- BNbO₄ (space group No. 82): HSEsol C33 179.9 GPa, C44 49.67 GPa, Poisson's ratio (Voigt–Reuss–Hill average) 0.378, longitudinal wave velocity of the polycrystalline aggregate 8.684 km/s, shear sound speed (polycrystalline) 3.847 km/s, elastic Debye temperature θD 494.5 K
- Mg2NiAg (space group Fm-3m): r²SCAN+rVV10 density of states within about 0.2 eV of the Fermi energy 0.419 states/eV per atom, mean Fermi velocity ⟨vF⟩ 8.165 10⁵ m/s, polarization-averaged intraband plasma energy 7.125 eV, direction-averaged ρλ 8.531 10⁻¹⁶ Ω m²
- HfNbMo2N4 (space group P2/m), on the lattice of HfZrMo2N4: PBEsol electron-phonon mass enhancement parameter λ 0.803, electronic mean free path at T = 300 K 3.055 nm
- K5AuI2Br2 (space group Cm): r2SCAN volume 40 Å³/atom
- Pd₂YMg (space group No. 123): PET-OMat-S (machine-learned potential) C44 33.85 GPa, Poisson's ratio (Voigt–Reuss–Hill average) 0.348, longitudinal wave velocity of the polycrystalline aggregate 4.165 km/s, shear sound speed (polycrystalline) 2.011 km/s, elastic Debye temperature θD 251.6 K
- AlB2-type VB2 (space group P6/mmm), +3% shear strain between [0001] and [1-100]: LDA lowest q = 0 optical phonon frequency ν_opt (minus sign if imaginary) 466.7 cm⁻¹
- Zr₄AsN₂S (space group No. 187): MACE-MPA-0 (machine-learned potential) lowest q = 0 optical phonon frequency ν_opt (minus sign if imaginary) 83.88 cm⁻¹
- Au2In2Sb (space group P-3m1): HSE06 (remark: doubtful) density of states within about 0.2 eV of the Fermi energy 0.361 states/eV per atom
- SnLa₂BaO₆ (space group No. 146), constrained to the SrLa₂SnO₆ lattice: r2SCAN (remark: without LO-TO splitting) highest Γ-point phonon frequency 620 cm⁻¹
- Zn₅MgS₂Te₄ (space group No. 8): PBEsol formation energy per atom -0.6 eV per atom
- ZnLi₄N₂ (space group No. 166): PET-OMAD-S (machine-learned potential) formation energy per atom -0.5 eV per atom
- Cu₅Pt (space group No. 10): r²SCAN+rVV10 density of states within about 0.4 eV of the Fermi energy 0.304 states/eV per atom